optPBE-vdW gives Sr2InAu3Ge4 (P-4m2) a V/N of 23.2 Å3/atom.
SevenNet-0 (machine-learned potential) predicts that Ag₃NiPtY₃ (P6̄2c, #190) has a V/N of 21.6 Å3/atom.
DFT-LDA predicts that ordered Ga₂P₀.₅Sb₀.₅Bi (P4̄2m, #111) has a V/N of 27.3 Å3/atom.
r²SCAN predicts that Ag₃CuGe₈Hf₄ (I4̄2m, #121) has a V/N of 17.3 Å3/atom.
MACE-MPA-0 (machine-learned potential) gives Al₂O₆PbZr (P3̄m1, #164) a V/N of 12.5 Å3/atom.
vdW-DF3-opt1 gives CaAuMgZnGa (C2) a V/N of 20.1 Å3/atom.
r²SCAN gives Ni₂SbZr₂ (P4/mbm, #127) a V/N of 17.2 Å3/atom.
HSE gives MoNbPt₂Si₆W (Cm, #8) a V/N of 14.4 Å3/atom.